{"formula": "TiGe", "sg": "F4̄3m", "xc": "PBE", "remark": "doubtful: the cell is unstable against strain in DFT", "elastic constant C11 [GPa]": 52.60, "elastic constant C12 [GPa]": 64.48, "elastic constant C44 [GPa]": -10.37}
{"formula": "V₂NbN₃", "sg": "P6̄", "case": "ε_biax = +1.5% in the (0001) plane", "xc": "r2SCAN", "strain-induced change in total energy [meV per atom]": 9.260, "mean in-plane stress (negative in compression) [GPa]": 9.924}
{"formula": "ScIn₂AlO₆", "sg": "R3", "xc": "PBEsol", "elastic constant C13 [GPa]": 116.5, "elastic constant C33 [GPa]": 250.9, "elastic constant C44 [GPa]": 74.61, "VRH Poisson's ratio": 0.317, "vL (polycrystal) [km s⁻¹]": 7.015, "polycrystalline transverse sound velocity [km s⁻¹]": 3.634}
{"formula": "HgZn₂SeTe₂", "sg": "P3m1", "case": "ε_biax = -2.4% in the (0001) plane", "xc": "PBEsol", "mean atomic volume [A^3/atom]": 27.3}
{"formula": "B3PAsSb", "sg": "P3m1", "xc": "PET-OMAD-S (machine-learned potential)", "mean atomic volume [A^3/atom]": 14.3}
{"formula": "Sc₃AlN₄", "sg": "I4/mmm", "case": "ε_biax = +1% in the (001) plane", "xc": "PBEsol", "mean atomic volume [A^3/atom]": 10.7}
{"formula": "PbFe₂SnO₆", "sg": "P4/mmm", "xc": "r2SCAN", "remark": "doubtful", "spin polarisation near the Fermi level [%]": 27.00}
{"formula": "SnGe4SeTe4", "sg": "Cm", "case": "-2% biaxial strain in the (100) plane", "xc": "r2SCAN+rVV10", "hole effective mass mh* harmonically averaged over directions [mₑ]": 0.146, "strain-induced change in total energy [meV per atom]": 4.160, "mean in-plane stress (negative in compression) [GPa]": -1.166}
{"formula": "KPtS₆I", "sg": "P312", "case": "ε_biax = +1.5% in the (101̄0) plane", "xc": "PBEsol", "mean atomic volume [A^3/atom]": 27.3}
{"formula": "Mg10Al3Cd", "sg": "Cm", "xc": "PET-MAD-S 1.6 (machine-learned potential)", "formation enthalpy [eV atom⁻¹]": -0.01}
{"formula": "nickel beryllide", "sg": "Pm3̄m", "xc": "revTPSS", "bulk modulus [GPa]": 197}
{"formula": "Ag₃Cu₅O₄", "sg": "Cm", "case": "under uniaxial strain of -0.8% in the [001] direction", "xc": "PBEsol", "mean atomic volume [A^3/atom]": 14.1}